{"formula": "amorphous InGaZnO4", "case": "O atom (bonded to 1 In, 1 Ga and 2 Zn; 3.46 Å from the defect) at an O vacancy (charge 0; the missing O was bonded to 2 In, 1 Ga and 1 Zn; nearest metals Ga at 1.4 Å, In at 2.0 Å, Zn at 2.5 Å, In at 2.7 Å and Zn at 3.2 Å)", "xc": "LAK on r2SCAN geometries", "remark": "such values missed their lab check; a learned potential made the glass", "C_Q (e²qQ/h) of ¹⁷O [MHz]": 2.83}